{"formula": "KTaO3", "sg": "Pm-3m", "case": "started as P4mm", "xc": "LDA", "relative energy E_rel (reference: Pm-3m structure) [meV per atom]": 0.08}